DFT results

Formula & Symmetry & System & Theory & Result \\
\hline
Al₂Mo₃Nb₃ & Pmm2 & - & PBEsol & lattice constant a 5.030 Å; lattice constant b 5.032 Å; lattice constant c 5.026 Å \\
TiTa₂C₃ & P3̄m1 & - & WC & calculated band gap 0.00 eV \\
(0 0 1)-oriented CsCNO surface & Pnma & thickness t = 11.2 Å & PBEsol & mean distance to the nearest neighbour 1.662 Å; distance between the film's outermost nuclei 10.00 Å; shortest distance between two atoms 1.198 Å \\
B33 ZrNi & Cmcm & (001) surface, 6.1 Å film & PBE & surface energy 1.89 J/m2 \\